| compound | method | remark | result |
|---|---|---|---|
| single Cu adatom on the Ta_0.75Ir_0.25 top layer of Ta(110) | r²SCAN+rVV10 | the added element's arrangement is assumed | nearest-neighbor Ta distance at the saddle point of the minimum-barrier hop 2.48 Å; height h at the TS of the most favorable hop, above the top atom of the clean surface 2.01 Å; atoms-in-molecules (AIM) charge at the saddle point of the minimum-barrier hop -0.36 e; unsigned Hirshfeld spin moment of the adatom in the transition state for the easiest hop 0.00 μB |
| a single Mo adatom on two layers of pseudomorphic Ta on Mo(110) | r²SCAN+rVV10 | the added element's arrangement is assumed | d(ad–Ta), shortest, most stable site 2.49 Å; height h at the preferred adsorption site, above the top atom of the clean surface 1.78 Å; net Bader charge at the lowest-energy adsorption site -0.42 e; absolute Hirshfeld spin moment of the adatom at its most stable site 0.00 μB |